Simulation summary

D019 MoIr3
functional: HSE
DOS near E_F (about ±0.4 eV): 0.466 states/eV per atom

Sr2Au2Sn (C2/m)
functional: r²SCAN
DOS near E_F (about ±0.4 eV): 0.290 states/eV per atom
highest Γ-point phonon frequency of the simulation cell: 139.2 cm⁻¹

LiNi3 (Pm-3m)
functional: TM
DOS near E_F (about ±0.4 eV): 1.063 states/eV per atom
spin polarisation near the Fermi level: -38.25 %
maximum spin magnetic moment on a single atom: 0.542 μB

Pb3W2N6 (I4/mmm), on the lattice of Ca3W2N6
functional: HSE
DOS near E_F (about ±0.4 eV): 0.076 states/eV per atom

Y2MnZnC (P4/mmm)
functional: GGA-PBEsol
DOS near E_F (about ±0.4 eV): 0.774 states/eV per atom
spin polarisation near the Fermi level: -43.76 %
maximum spin magnetic moment on a single atom: 1.017 μB

MoCo4Rh2Ga (P4/mmm)
functional: PBEsol+SOC
DOS near E_F (about ±0.4 eV): 1.163 states/eV per atom

Pt10GaSn (P-1)
functional: r²SCAN
DOS near E_F (about ±0.4 eV): 0.798 states/eV per atom
highest Γ-point phonon frequency of the simulation cell: 185.7 cm⁻¹
enthalpy of mixing ΔH_mix from the C2/m end members Pt5Sn and Pt5Ga: 4.165 meV per atom

AgGeSb (P2_13)
functional: TPSS
remark: doubtful
DOS near E_F (about ±0.4 eV): 0.519 states/eV per atom

Mg4Au4Cd3Ga (P-43m)
functional: rev-vdW-DF2
remark: doubtful
DOS near E_F (about ±0.4 eV): 0.434 states/eV per atom

Y3SnAs4 (Pm-3m)
functional: GGA-PBEsol
DOS near E_F (about ±0.4 eV): 0.271 states/eV per atom
arithmetic mean of the Voigt and Reuss shear moduli: 42.42 GPa
E_Hill: 107.8 GPa
highest Γ-point phonon frequency of the simulation cell: 201.4 cm⁻¹
enthalpy of mixing ΔH_mix from the Fm-3m end members SnAs and YAs: 81.99 meV per atom
ν_VRH: 0.271

In2Ga5N4As3 (Cm)
functional: GGA-PBEsol
DOS near E_F (about ±0.4 eV): 0.086 states/eV per atom

BaSrMn2Sn2Sb2 (Amm2)
functional: HISS
DOS near E_F (about ±0.4 eV): 0.253 states/eV per atom
spin polarisation near the Fermi level: -0.52 %
maximum spin magnetic moment on a single atom: 4.654 μB
enthalpy of mixing ΔH_mix from the Cmcm end members BaMnSnSb and SrMnSnSb: 3.890 meV per atom

Ti3CoIr2Al6 (Cmmm), at 15 GPa
functional: rev-vdW-DF2
DOS near E_F (about ±0.4 eV): 0.605 states/eV per atom

InZr2N3 (C2/m)
functional: GGA-PBEsol
DOS near E_F (about ±0.4 eV): 0.214 states/eV per atom
highest Γ-point phonon frequency of the simulation cell: 558.9 cm⁻¹

alpha-zirconium (P6_3/mmc)
functional: HSE12
DOS near E_F (about ±0.4 eV): 0.579 states/eV per atom

Sc3CoNi2 (P4/mmm)
functional: r²SCAN
DOS near E_F (about ±0.4 eV): 0.532 states/eV per atom
spin polarisation near the Fermi level: 11.92 %
maximum spin magnetic moment on a single atom: 1.299 μB